Simulation summary

## TiRu/Si (110) stack
r²SCAN with HSE06 band edges results
remark: this method failed its lab check
electron barrier: 0.50 eV
hole barrier: 0.62 eV

## LaPd₅/Ge (111) stack
r²SCAN with HSE06 band edges results
remark: this method failed its lab check
electron barrier: 0.64 eV
hole barrier: 0.02 eV